DFT results

crystal & system & functional & remark & bulk-referenced ionization potential (average of the two surfaces) [eV] \\
\hline
a free-standing (100) film of 6 cation layers cut from antipolar orthorhombic (Pbca) Hf0.5Zr0.5O2 & indexed on a 10.0 × 5.2 × 5.1 Å cell, Hf and Zr in alternate planes, with 3 H2O taken up on each face per 27 Å² cell & HSE06 on r²SCAN+rVV10 geometries & this method missed its lab check; some molecules are loosely bound and turn easily; sensitive to the arrangement of H; the k-mesh can miss a band edge & 7.32 \\